K2FeGeTe4 (space group I-42m), Sb substituting for Fe, 1 in 4 by r2SCAN+rVV10 -> net spin magnetization integrated over the cell 11 Bohr magnetons, largest atomic spin magnetic moment 3.441 Bohr magnetons
MoNi7 (space group Fm-3m), neutral Mo-on-Ni antisite (next to 12 Ni), 32-atom cell by PBEsol (remark: doubtful) -> net spin magnetization integrated over the cell 2.765 Bohr magnetons
Y3MoO6 (space group R-3), Ti substituting for Y, 16.7% Ti by OFR2 (remark: doubtful: the moment doesn't fit the electron count, so bands are partly filled on this k-mesh) -> net spin magnetization integrated over the cell 6.006 Bohr magnetons, largest atomic spin magnetic moment 2.333 Bohr magnetons
LiNbO2 (space group P63/mmc), Sn substituting for Nb, 1 in 8 by LDA (remark: doubtful: the moment doesn't fit the electron count, so bands are partly filled on this k-mesh) -> net spin magnetization integrated over the cell 0.867 Bohr magnetons, largest atomic spin magnetic moment 0.117 Bohr magnetons